rev-vdW-DF2 gives CH3 on ethylbenzene-modified Ru(0001) (1.3 ethylbenzene molecules nm⁻²) (1.59 nm² cell, PhEt: ethylbenzene) a smallest bond length between C of the adsorbate and Ru of the surface of 2.29 Å and a d(C–H) in the adsorbate of 1.12 Å.